DFT results

r²SCAN+rVV10 predicts that K5BrCl4 in C2/m has a volume of 31.2 Å³ per atom.
r²SCAN gives SrY4Zn5 in P4/mmm a mean Bader charge (Sr) of 1.23 e, a mean Bader charge (Y) of 1.48 e and a mean Bader charge (Zn) of -1.43 e.
r²SCAN+rVV10 predicts that La3SnO in Imm2 has a magnetisation of 0.014 T and a spin polarisation at Fermi level of -2 %.
r²SCAN+rVV10 predicts that Na2PaPuSe4 in P2/m has a resistivity times mean free path along worst axis of 272 ×10⁻¹⁶ Ω m² and a spin polarisation of current of 100 %.
r²SCAN+rVV10 predicts that CaSn2Sb2 in Cmcm has a states at Fermi level with spin-orbit coupling of 0.32 per eV per atom.
r²SCAN predicts that Fe4IrAl5 in Pmmm has a calculated band gap of 0.00 eV.
r²SCAN+U gives Sr2MnPdO6 in R-3m an electrons per atom (filled shells, Mn 3d) of 4.8, a band centre from the valence band top (filled shells, Mn 3d) of -4.19 eV, an electrons per atom (filled shells, Pd 4d) of 7.8, a band centre from the valence band top (filled shells, Pd 4d) of -4.26 eV, an electrons per atom (filled shells, O 2p) of 5.0 and a band centre from the valence band top (filled shells, O 2p) of -2.72 eV.
r²SCAN gives the 119Sn nuclear gamma resonance (NGR) spectrum of MgRhSn in F-43m an isomer shift against CaSnO3 or SnO2 (Sn) of 1.74 mm/s and a quadrupole splitting (Sn) of 0.00 mm/s.
r²SCAN predicts that Rh2Ir3Cu in C2/c has a field gradient Vzz (Rh) of 1.64 ×10²¹ V/m², a field gradient's asymmetry (Rh) of 0.53, a field gradient Vzz (Cu) of 1.24 ×10²¹ V/m², a field gradient's asymmetry (Cu) of 0.45, a quadrupole coupling size (Cu) of 6.61 MHz and a highest NQR line (Cu) of 3.41 MHz.
r²SCAN predicts that LiSrPu2N4 in Cmcm has a sizes of spin moments (with spin-orbit coupling, Pu) of 3.11 μB.
r²SCAN predicts that YMgInAl in Pmmm has an interband ε2 (3 eV) of 11 and an interband ε2 (5 eV) of 8.0.
r²SCAN shifted to the HSE06 gap predicts that Rb4IrO5 in I4 has a calculated onset above band gap of 0.04 eV, an onset of direct absorption at 10 per μm of 2.58 eV, a direct absorption at 589 nm of 0.00 per μm and an efficiency of an ideal solar cell 0.5 μm thick by direct absorption of 11.0 %.